Computed values

Q: What does LAK on r²SCAN geometries give for Si-doped InAs (F-43m, 5.6×10²⁰ cm⁻³, 3.12% of As sites substituted) (periodic dopant array, charge state q = 0, cell fixed to the undoped r2SCAN+rVV10 lattice, no SOC) (remark: not checked against measurements)?
A: The distance of E_F below the VB edge is 0.165 eV and the depth of E_F below the CB edge is 0.751 eV.

Task: estimate the HSE06 on r²SCAN+rVV10 geometries result for 2H-MoSe2 (P63/mmc) with a substitutional Ta_Mo density of 6.7×10²⁰ cm⁻³ (4.17% of the Mo sublattice) (neutral dopants periodically arranged in the layered bulk, cell fixed to the undoped r2SCAN+rVV10 one, spin-orbit interaction omitted) (remark: not checked against measurements; the sampled k-points may miss some valleys).
Answer: valence band maximum relative to the Fermi level in the undoped crystal with the same hole density and a uniform neutralising background 0.320 eV